1. GaMn3Se8V (space group R3m): r2SCAN highest phonon frequency 272 cm-1, mean phonon frequency 150 cm-1, Debye temperature of the mean phonon frequency 287 K, widest phonon gap 0 cm-1, zero point energy 27.9 meV/atom, isochoric specific heat at 298 K 0.336 J/(g K)
2. AuErPb (space group F-43m): r2SCAN (remark: may be too low, without LO-TO splitting) highest phonon frequency 137 cm-1
3. N3SrW (space group P1): r2SCAN highest phonon frequency 1014 cm-1, highest longitudinal phonon frequency at gamma 982 cm-1, mean phonon frequency 380 cm-1, Debye temperature of the mean phonon frequency 729 K, widest phonon gap 53 cm-1, zero point energy 70.7 meV/atom
4. CsO4Re (space group Pnma): r2SCAN highest phonon frequency 1002 cm-1, highest longitudinal phonon frequency at gamma 1002 cm-1, mean phonon frequency 336 cm-1, Debye temperature of the mean phonon frequency 644 K, widest phonon gap 560 cm-1, zero point energy 62.4 meV/atom
5. Cd2Nb2O7 (space group Ima2): r2SCAN highest phonon frequency 911 cm-1, highest longitudinal phonon frequency at gamma 901 cm-1, mean phonon frequency 315 cm-1, Debye temperature of the mean phonon frequency 604 K, widest phonon gap 82 cm-1, zero point energy 58.5 meV/atom
6. Ca2NH (space group Fd-3m): r2SCAN highest phonon frequency 839 cm-1, highest longitudinal phonon frequency at gamma 839 cm-1, mean phonon frequency 370 cm-1, Debye temperature of the mean phonon frequency 710 K, widest phonon gap 102 cm-1, zero point energy 68.8 meV/atom
7. AgGaMg2Se4 (space group I-42m): r²SCAN+rVV10 highest phonon frequency 324 cm-1, highest longitudinal phonon frequency at gamma 324 cm-1, mean phonon frequency 167 cm-1, Debye temperature of the mean phonon frequency 321 K, widest phonon gap 43 cm-1, zero point energy 31.1 meV/atom
8. Cs4F3H (space group Pm-3m): r²SCAN+rVV10 highest phonon frequency 731 cm-1, highest longitudinal phonon frequency at gamma 661 cm-1, mean phonon frequency 167 cm-1, Debye temperature of the mean phonon frequency 321 K, widest phonon gap 337 cm-1, zero point energy 31.1 meV/atom
9. InO6Sr2Ta (space group P21/c): r2SCAN highest phonon frequency 813 cm-1, mean phonon frequency 305 cm-1, Debye temperature of the mean phonon frequency 586 K, widest phonon gap 99 cm-1, zero point energy 56.8 meV/atom, isochoric specific heat at 298 K 0.357 J/(g K)
10. Ba3O9Te2 (space group R-3c): r2SCAN highest phonon frequency 755 cm-1, highest longitudinal phonon frequency at gamma 755 cm-1, mean phonon frequency 321 cm-1, Debye temperature of the mean phonon frequency 616 K, widest phonon gap 68 cm-1, zero point energy 59.8 meV/atom
11. Nd2SiO5 (space group P21/c): r2SCAN highest phonon frequency 1040 cm-1, highest longitudinal phonon frequency at gamma 1035 cm-1, mean phonon frequency 391 cm-1, Debye temperature of the mean phonon frequency 751 K, widest phonon gap 278 cm-1, zero point energy 72.8 meV/atom
12. Mg3O16V8Zn (space group C2): r²SCAN+U highest phonon frequency 694 cm-1, highest longitudinal phonon frequency at gamma 692 cm-1, mean phonon frequency 393 cm-1, Debye temperature of the mean phonon frequency 754 K, widest phonon gap 29 cm-1, zero point energy 73.1 meV/atom
13. Ba4Fe5O15Sr (space group P4/mmm): r²SCAN+U (remark: has imaginary modes; may be too low, without LO-TO splitting) highest phonon frequency 506 cm-1
14. eta-CNb4Ni2: r2SCAN highest phonon frequency 658 cm-1, mean phonon frequency 242 cm-1, Debye temperature of the mean phonon frequency 465 K, widest phonon gap 308 cm-1, zero point energy 45.1 meV/atom, isochoric specific heat at 298 K 0.304 J/(g K)
15. Li5O6Re (space group C2/m): r2SCAN highest phonon frequency 830 cm-1, mean phonon frequency 396 cm-1, Debye temperature of the mean phonon frequency 760 K, widest phonon gap 8 cm-1, zero point energy 73.7 meV/atom, isochoric specific heat at 298 K 0.693 J/(g K)
16. skutterudite As12CeRu4: r2SCAN (remark: may be too low, without LO-TO splitting) highest phonon frequency 293 cm-1
17. olivine-type Ca2S4Sn: r²SCAN+rVV10 highest phonon frequency 406 cm-1, highest longitudinal phonon frequency at gamma 406 cm-1, mean phonon frequency 201 cm-1, Debye temperature of the mean phonon frequency 385 K, widest phonon gap 36 cm-1, zero point energy 37.4 meV/atom
18. Ba2F6OSn (space group Cc): r2SCAN highest phonon frequency 831 cm-1, highest longitudinal phonon frequency at gamma 831 cm-1, mean phonon frequency 239 cm-1, Debye temperature of the mean phonon frequency 459 K, widest phonon gap 257 cm-1, zero point energy 44.5 meV/atom
19. C2CaN2S2 (space group C2/c): r2SCAN highest phonon frequency 2127 cm-1, highest longitudinal phonon frequency at gamma 2127 cm-1, mean phonon frequency 468 cm-1, Debye temperature of the mean phonon frequency 898 K, widest phonon gap 1246 cm-1, zero point energy 87.1 meV/atom
20. Bi2CaSe4 (space group R-3m): r²SCAN+rVV10 highest phonon frequency 256 cm-1, highest longitudinal phonon frequency at gamma 256 cm-1, mean phonon frequency 117 cm-1, Debye temperature of the mean phonon frequency 225 K, widest phonon gap 0 cm-1, zero point energy 21.8 meV/atom
21. BBaF5 (space group Pmn21): r2SCAN (remark: has imaginary modes) highest phonon frequency 1246 cm-1, highest longitudinal phonon frequency at gamma 1246 cm-1
22. Ba2F2Te (space group I4/mmm): r²SCAN+rVV10 highest phonon frequency 337 cm-1, highest longitudinal phonon frequency at gamma 337 cm-1, mean phonon frequency 146 cm-1, Debye temperature of the mean phonon frequency 280 K, widest phonon gap 51 cm-1, zero point energy 27.2 meV/atom
23. C3Hf2Nb (space group P-3m1): r2SCAN highest phonon frequency 710 cm-1, mean phonon frequency 369 cm-1, Debye temperature of the mean phonon frequency 708 K, widest phonon gap 211 cm-1, zero point energy 68.6 meV/atom, isochoric specific heat at 298 K 0.230 J/(g K)
24. Ca2PF (space group Pmmn): r2SCAN highest phonon frequency 391 cm-1, highest longitudinal phonon frequency at gamma 391 cm-1, mean phonon frequency 210 cm-1, Debye temperature of the mean phonon frequency 403 K, widest phonon gap 0 cm-1, zero point energy 39.1 meV/atom